Computed values

Compound & Case & Theory & Remark & Vibrational frequency in the harmonic approximation [cm⁻¹] & Harmonic vibrational frequency upon H-to-D isotopic substitution [cm⁻¹] \\
\hline
α-cristobalite SiO2(101) with 4.9 single silanols per nm² & band of the antisymmetric N-C stretch of CH3 bonded to N (mixed with the rock of CH3 bonded to N; the 3rd highest in wavenumber of 3 such; one mode per cell) at the reacting site after the step Hf-O-H* + SiH(NMe2)3 → Hf-O-SiH(NMe2)2* + HNMe2 (earlier: HfCl4 binds at O-H and loses Cl as HCl, then H2O replaces the grafted group's Cl with OH, releasing HCl (three times)), 1.6 nm² cell & r2SCAN+rVV10 & such values missed their lab check in r2SCAN+rVV10; the product may have lower forms & 1066 & 833 \\